TaW2C [P4/nmm] was studied in r²SCAN, where its ΔEf equals -0.28 eV per atom.
Nb2 O10 Sr5 [No. 7] was studied in r2SCAN+rVV10, where its ΔEf equals -3.19 eV per atom.